DFT results

Within WC, Ga$_3$Al$_2$As$_3$Bi$_2$ (R3m) is found to have a computed band-gap energy of 0.00 eV.
Within DFT (LDA), Pb$_2$AsI (Amm2) (at 2 GPa) is found to have an atomic volume of 28.9 Å³/atom.
A nanosheet of aluminum nitride was studied in r2SCAN+D4, where its ionization energy equals 5.55 eV.
cubic perovskite potassium niobate (uniaxially strained by -1.2% along [111]) was studied in HSE03, where its computed minimum vertical band gap equals 3.033 eV.
Within PBE+U, NaTi$_2$Mn$_6$O$_{13}$ (R$\bar{3}$) is found to have a largest atomic spin magnetic moment of 4.080 μ_B.
SrZnOTe (Cmcm) was studied in DFT-PBEsol, where its theoretical density equals 5.159 g/cm³, its average nearest-neighbour interatomic distance equals 2.156 angstrom, its unit-cell parameter a equals 4.057 angstrom, its cell parameter along the b axis equals 18.98 angstrom, its unit-cell parameter c equals 4.959 angstrom and its mean distance between the zinc site and the 3 closest atoms equals 2.258 angstrom.
CuSnO$_2$ (P4mm) was studied in DFT (LDA) (remark: without LO-TO splitting), where its highest optical phonon frequency at Γ equals 560 cm-1.
Within PBE+D3(BJ), InGa3Se4 (P3m1) is found to have a unit-cell parameter a of 3.833 angstrom, a unit-cell parameter c of 16.09 angstrom, a theoretical density of 5.189 g/cm³ and an average nearest-neighbour interatomic distance of 2.514 angstrom.
A sheet of NbMoTe4 was studied in rev-vdW-DF2, where its heat of formation equals -0.19 eV atom⁻¹.
GaLuO3 (R32) was studied in DFT-PBE, where its hole effective mass (harmonic mean over directions) equals 2.020 m_e.
MgAlSi (P4/nmm) was studied in SevenNet-l3i5 (machine-learned potential), where its bulk modulus B equals 59 GPa.
Within DFT-PBE, Sc$_2$In$_2$AlGaN$_6$ (Pm) (biaxial ε$_∥$ = -0.5%, (010) plane) is found to have an energy difference ΔE with respect to the unstrained lattice of 0.792 meV/atom and a mean in-plane normal stress in the tension-positive convention of -2.084 GPa.